Computed values

crystal  theory  remark  activation barrier with respect to the separately adsorbed reactants [eV]
CH₂CHCHCH₂* + O* → CH₂CHCHCH* + OH* on Ru(0001)  r²SCAN+rVV10//rev-vdW-DF2  the same calculation in rev-vdW-DF2 missed its lab check  1.56
reaction step from N(CH₃)₂* and NH₃* to HN(CH₃)₂* and NH₂* on the Mo(110) facet  RPBE//rev-vdW-DF2  -  0.73